Computed values

| Crystal | Space group | System | Method | Remark | Result |
|---|---|---|---|---|---|
| LaAuIn | Pnma | (110) surface, 8.1 Å film | r2SCAN meta-GGA | - | surface energy 1.06 J/m2 |
| Sn₄NiIr(101) slab | P4/mmm | 7.2 Å film | r2SCAN+rVV10 | - | work function 4.37 eV |
| KGeCl₃ | P1̄ | neutral point defect Geᵢ, 30-atom cell | HSE06 hybrid DFT | - | maximum host-atom displacement Δr_max 1.127 Å |
| Al₂In₆Ba | P4/mmm | - | MS-B86bl | - | mean atomic volume 26.6 Å³ per atom |
| Mg3Pd2In | P4/mmm | (110) surface, 4.4 Å film | r2SCAN meta-GGA | - | mean nearest-neighbour distance 2.731 Å; film thickness measured between the outermost atomic centers 2.548 Å; shortest interatomic contact 2.647 Å |
| Hf₂YCa₃As₆ | C2/m | neutral point defect Va_{As} (site 2 of 2), 36-atom cell, from the pure elements | PET-MAD-S 1.6 (machine-learned potential) | - | defect formation enthalpy ΔH_f 2.14 eV |
| L10 NiFe | P4/mmm | Cd substituting for Fe, 1 in 16 | DFT (PBEsol) | - | DOS near E_F (about ±0.4 eV) 0.801 states/eV per atom; spin polarization P close to the Fermi level -32.23 %; total spin magnetic moment of the cell 48.49 μB; maximum spin magnetic moment on a single atom 2.652 μB |
| Ga₃PAsSb | P4̄m2 | neutral point defect Pᵢ, 24-atom cell, from the pure elements | HSE06 hybrid DFT | doubtful: it includes the strain energy of another functional's geometry | defect formation enthalpy ΔH_f 2.84 eV |
| Co₃Si | Fm3̄m | point defect Al_{Si}, 1 in 8 | r2SCAN meta-GGA | - | DOS near E_F (about ±0.4 eV) 0.593 states/eV per atom; spin polarization P close to the Fermi level -46.17 %; total spin magnetic moment of the cell 35.7 μB; maximum spin magnetic moment on a single atom 1.928 μB |
| IrAsTe | Pmn21 | neutral Ir-on-Te antisite, 24-atom cell | optB88-vdW | doubtful: the moment doesn't fit the electron count, so bands are partly filled on this k-mesh | calculated gap between the highest occupied and lowest unoccupied levels 0.000 eV |
| ordered Hf₀.₄Zr₀.₄Ti₀.₂N | I4mm | neutral point defect Zr_{Hf} (site 1 of 2), 50-atom cell | r2SCAN+SOC | - | DOS near E_F (about ±0.4 eV) 0.354 states/eV per atom |
| CoLuH₃ | Cmcm | neutral point defect Va_{Co}, 30-atom cell | HISS | - | DOS near E_F (about ±0.4 eV) 0.061 states/eV per atom; spin polarization P close to the Fermi level 39.33 %; total spin magnetic moment of the cell 7 μB; maximum spin magnetic moment on a single atom 1.482 μB |
| ZnRuSrP | P4/nmm | neutral point defect Va_{Ru}, 32-atom cell | vdW-DF3-opt2 | - | DOS near E_F (about ±0.4 eV) 0.461 states/eV per atom |
| CoBa₂N₂ | - | slab cut parallel to the (001) plane, about 13 Å thick (on the ordered crystal's own axes), with P for the outermost N | HSE06 hybrid DFT | - | maximum spin magnetic moment on a single atom 2.194 μB |
| HfZrCN | P3m1 | - | PET-OMat-S (machine-learned potential) | - | compression modulus 233 GPa |
| Al₅Mn₂V | I4/mmm | point defect Re_{Mn}, 1 in 8 | DFT (PBEsol) | - | DOS near E_F (about ±0.4 eV) 0.546 states/eV per atom; spin polarization P close to the Fermi level -19.88 %; total spin magnetic moment of the cell 15.7 μB; maximum spin magnetic moment on a single atom 2.304 μB |
| Sr2CuCrO3S | P4/nmm | - | DFT (PBEsol) | - | mean atomic volume 14.2 Å³ per atom |
| CuTiGe | Pnma | (010) surface, 9.5 Å film | DFT (PBEsol) | - | DOS near E_F (about ±0.2 eV) 0.729 states/eV per atom |
| BiIn | P4/nmm | point defect As_{Bi}, 1 in 16 | r2SCAN meta-GGA | doubtful: it relaxed to a cell whose proportions differ from the given one's by over 8% | substitution energy 0.00 eV |
| GaPdSc | P6̄m2 | neutral point defect Va_{Sc}, 36-atom cell, from the pure elements | HSE06 hybrid DFT | doubtful: it includes the strain energy of another functional's geometry | defect formation enthalpy ΔH_f 3.37 eV |
| RhNiCu4 | P4/mmm | (110) surface, 3.6 Å film | r2SCAN meta-GGA | doubtful | DOS near E_F (about ±0.2 eV) 0.697 states/eV per atom |
| Mg3Pb4Se7 | C2/m | neutral H interstitial, 42-atom cell, from the pure elements | AM05 | doubtful: it includes the strain energy of another functional's geometry | defect formation enthalpy ΔH_f 1.65 eV |
| AlRhRuTi(110) slab | F4̄3m | 6.4 Å film | r2SCAN+rVV10 | doubtful: it includes the strain energy of another functional's geometry | surface energy 2.90 J/m2 |
| Bi₂MnTi₄(100) slab | I4/mcm | 10.4 Å film | r2SCAN meta-GGA | doubtful: it includes the strain energy of another functional's geometry | surface energy 1.36 J/m2 |